HgGa4Sb4Te (space group R3m), Li-for-Hg substitution | HSE06 hybrid DFT | transition level above valence band (0/-1): 0.02 eV | transition level below conduction band (0/-1): 0.55 eV